DFT results

r2SCAN meta-GGA gives the GaN(0001)–PtBi interface an interface energy per unit area of 1.42 J/m2.